Ti4Ir7Si6 [Im-3m, No. 229] by r2SCAN+D3(BJ)-ATM → density of states within about 0.4 eV of the Fermi level 0.660 states/eV per atom
ZrVGe [I4/mmm], (001) surface, 21.6 Å film by r2SCAN+rVV10 → surface energy 2.0 J/m²
(110)-oriented YRhGe surface [Pnma, No. 62], 7.2 Å film by HSE → calculated band gap 0.0 eV
niobium oxide dibromide (NbOBr2), vanadium at the niobium position in a sheet, 1 in 8 by r2SCAN+SOC → electron affinity 4.7 eV
Ti2FePt2CuAl2 [P-4m2] by r²SCAN → density of states within about 0.4 eV of the Fermi level 0.470 states/eV per atom, spin polarisation near the Fermi level 10.64 %, largest spin moment on one atom 2.102 μB
Mg3Cd3S2Se4 [P3m1, No. 156], neutral native selenium interstitial (Se_i), 36-atom cell by HSE → calculated widest gap near the Fermi level 2.071 eV, calculated gap between filled and empty levels 2.071 eV
(010)-oriented CdHg2Zn2Te5 surface [R3m, No. 160], 8.9 Å film by r²SCAN → electron affinity 3.9 eV
CoNiCu4 [Cm], (010) surface, 6.1 Å film by HSE → density of states within about 0.2 eV of the Fermi level 0.199 states/eV per atom, spin polarisation near the Fermi level 7.05 %, largest spin moment on one atom 2.170 μB